Computed values

Q: What does r²SCAN with spin–orbit coupling give for holes in AgBO2 (Cc)?
A: The peak relaxation-time-normalized power factor at 300 K is 9.0 ×10¹⁰ W/(m K² s), the peak relaxation-time-normalized power factor at 600 K is 19 ×10¹⁰ W/(m K² s) and the peak relaxation-time-normalized power factor at 900 K is 28 ×10¹⁰ W/(m K² s).

Q: What does r²SCAN with spin–orbit coupling give for electrons in Sr2P2TeO9 (P-1)?
A: The peak relaxation-time-normalized power factor at 300 K is 6.9 ×10¹⁰ W/(m K² s), the peak relaxation-time-normalized power factor at 600 K is 12 ×10¹⁰ W/(m K² s) and the peak relaxation-time-normalized power factor at 900 K is 15 ×10¹⁰ W/(m K² s).